DFT results

interstitially incorporated Rh in amorphous Si₂N₂O, charge -1, mean over cells' lowest sites by r2SCAN (remark: this method missed its lab check; a learned potential made the glass) → shortest interatomic distance from Rh 2.13 Å
interstitial Rh in a-SiOₓ with stoichiometry parameter x = 1.5, charge 0, mean over cells' lowest sites by r2SCAN (remark: this method missed its lab check; the glass is a bond-switching model) → shortest interatomic distance from Rh 2.16 Å
interstitial metal impurity, Rh, in hydrogenated amorphous Si with 10 at.% H, charge +1, mean over cells' lowest sites by r2SCAN (remark: this method missed its lab check; a learned potential made the glass) → shortest interatomic distance from Rh 2.34 Å